{"compound": "trigonal PtSn2S3Se3", "space_group": "P3m1", "method": "HSE06+D3(BJ)", "computed band gap Eg [eV]": 0.75}
{"compound": "tetragonal AlB4N5", "space_group": "I-4", "method": "TM", "E_form [eV/atom]": -1.11}
{"compound": "orthorhombic intermetallic V6Pd2CuAu", "space_group": "Amm2", "method": "r2SCAN+SOC", "density of electronic states g(E) within roughly 0.4 eV on either side of the Fermi level [states/eV per atom]": 0.840, "ΔH_mix relative to V3PdCu (I4mm) and V3PdAu (I4mm) [meV/atom]": 8.918}
{"compound": "ScPdCuGe2", "space_group": "I-4m2", "system": "-3.6% biaxial strain in the (001) plane", "method": "WC", "density of electronic states g(E) within roughly 0.2 eV on either side of the Fermi level [states/eV per atom]": 0.395, "strain energy per atom [meV/atom]": 20.69, "⟨σ∥⟩ (tension positive) [GPa]": -5.863}
{"compound": "monoclinic SnAlNaTe2Se2", "space_group": "C2", "method": "r2SCAN", "remark": "doubtful", "hole conductivity effective mass (directional harmonic mean) [m0]": 1.381}
{"compound": "Ga2TeS", "space_group": "R3m", "method": "r2SCAN+D3(BJ)", "conduction-band effective mass [m0]": 0.20}
{"compound": "trigonal RbGeSbBr6", "space_group": "P312", "system": "+1% uniaxial strain along [0001]", "method": "r2SCAN", "strain energy per atom [meV/atom]": 0.067, "uniaxial stress (tension positive) [GPa]": 0.056}
{"compound": "tetragonal intermetallic LaZr5Al4", "space_group": "P4/mmm", "method": "r2SCAN", "E_form [eV/atom]": -0.33}